[HSE06 on r2SCAN+rVV10 geometries] La substituting for Hf paired with an O vacancy at the 180° domain wall on (110) in polar orthorhombic (Pca2₁) HfO₂, with the tetragonal pattern reversed and the polar layers in register, charge +1, defect at (0, 0, 0) and (0.25, -0.25, 0.25) of the non-polar parent's cell, 3-fold O site, one defect per 73 Å² of wall (remark: not checked against measurements; uncorrected for its images' field, which can attract the wall): abs(ΔE) between the two domains = 0.001 eV
[HSE06 on r2SCAN+rVV10 geometries] La_Al at the 180° (112̄0) domain wall in wurtzite AlN, defect in the 0 charge state, armchair inversion domain wall, 1 defect/107 Å² of wall (remark: not checked against measurements): abs(ΔE) between the two domains = 0.000 eV